Pd2AgZn (space group No. 123) was studied in r2SCAN, where its B0 equals 145 GPa.

Within r²SCAN+rVV10, YMnInSe3 (space group No. 63) is found to have a B0 of 31 GPa.

Within r2SCAN, ScW2 (space group No. 194) is found to have a B0 of 187 GPa.

L12 ScPt3 was studied in r2SCAN, where its B0 equals 219 GPa.

Within r2SCAN, Pt7InAs2 (space group No. 139) is found to have a B0 of 198 GPa.

Within r2SCAN, BiTeO4 (space group No. 9) is found to have a B0 of 81 GPa.

InAl4S7 (space group No. 31) was studied in r2SCAN, where its B0 equals 23 GPa.

Ba2MnO3F (space group No. 129) was studied in r²SCAN+U, where its B0 equals 94 GPa.

La3Al3Si (space group Imm2) was studied in r2SCAN, where its B0 equals 56 GPa.

TiRh2Ir (space group No. 123) was studied in r2SCAN, where its B0 equals 275 GPa.

Within r2SCAN, AgInTiS3 (space group Cmcm) is found to have a B0 of 58 GPa.

Within r²SCAN+rVV10, Ba6IrO2 (space group C2/c) is found to have a B0 of 10 GPa.

Within r2SCAN, La2Rh3ZnGe4 (space group No. 115) is found to have a B0 of 124 GPa.

AgRu2(P2O7)2 (space group P-1) was studied in r2SCAN, where its B0 equals 76 GPa.

Within r2SCAN, YZrPd4Al2 (space group No. 187) is found to have a B0 of 131 GPa.

RbAuSe2 (space group P4/mbm) was studied in r²SCAN+rVV10, where its B0 equals 27 GPa.

ScHf2Mn9 (space group No. 1) was studied in r2SCAN, where its B0 equals 70 GPa.

Ca3AuAl3Ge2 (space group No. 189) was studied in r2SCAN, where its B0 equals 69 GPa.

Within r²SCAN+rVV10, TiVSe4 (space group P2/m) is found to have a B0 of 38 GPa.

GdRh3B2 (space group No. 191) was studied in r2SCAN, where its B0 equals 218 GPa.

Within r2SCAN, Sc5AsP4 (space group No. 87) is found to have a B0 of 100 GPa.

Within r²SCAN+rVV10, NbW2MoS8 (space group No. 25) is found to have a B0 of 60 GPa.

Ti3Ru4Si (space group No. 166) was studied in r2SCAN, where its B0 equals 247 GPa.

TaVIrPt (space group No. 47) was studied in r2SCAN, where its B0 equals 260 GPa.